Simulation summary

USbS4 (C2/m) | r²SCAN+rVV10 shifted to the HSE06 gap | refractive index at long wavelengths: 2.94 | electronic permittivity: 8.63 | refractive index at 589 nm: 3.36 | birefringence at long wavelengths: 0.700 | birefringence at 589 nm: 1.047 | onset of direct absorption at 1 per μm: 1.78 eV
NdB$_6$ (Pm$\bar{3}$m) | r2SCAN meta-GGA | reflectance (450 nm): 25 % | reflectance (550 nm): 11 % | reflectance (633 nm): 20 % | reflectance (650 nm): 39 %
PdSc$_6$C$_4$ (Cmcm) | r2SCAN meta-GGA | nearest neighbours (Sc–C): 2.18 Å | nearest neighbours (Sc–Pd): 2.72 Å
YMgAu2Zn2 (P-3m1) | r2SCAN meta-GGA | nearest neighbours (Au–Zn): 2.58 Å | nearest neighbours (Mg–Zn): 2.92 Å | nearest neighbours (Y–Au): 3.14 Å
C$_{10}$H$_8$N$_8$ (P$\bar{1}$) | r²SCAN+rVV10 | distance to the next valence band: 0.05 eV
CaTi2O5 (Pbam) | r2SCAN meta-GGA | hole mass (along b): 1.7 m_e | hole mass (along c): 2.5 m_e | hole mass (along a): 10 m_e
CsCuCmS3 (Cmcm) | r²SCAN+rVV10 | formation energy: -1.46 eV per atom
Pt$_3$Pd$_4$Mo$_2$ (P$\bar{1}$) | r2SCAN meta-GGA | colour CIELAB (L*): 86 | colour CIELAB (a*): 0.00 | colour CIELAB (b*): -1 | colour CIELAB (C*): 1
SnK$_2$F$_6$ (P4$_2$/mnm) | r2SCAN meta-GGA | field gradient Vzz (K): 1.04 ×10²¹ V/m² | field gradient's asymmetry (K): 0.89 | quadrupole coupling size (K): 1.52 MHz | highest NQR line (K): 0.853 MHz | field gradient Vzz (Sn): 2.57 ×10²¹ V/m² | field gradient's asymmetry (Sn): 0.56
NpFrTe$_2$ (P6$_3$/mmc) | r²SCAN+rVV10 | formation energy: -1.41 eV per atom
Sn$_6$Ni$_4$Mg (I$\bar{4}$2m) | r2SCAN meta-GGA | unscreened plasma energy of free electrons: 3.97 eV | least unscreened plasma energy over polarisations: 3.34 eV | lowest plasmon: 14.30 eV | sunlight absorbed by an opaque piece: 38 % | daylight through a 10 nm film: 23 % | width of hyperbolic range: 0.00 eV
CuAgSe$_2$ (C2/m) | r2SCAN meta-GGA | nearest neighbours (Cu–Se): 2.36 Å | nearest neighbours (Ag–Se): 2.56 Å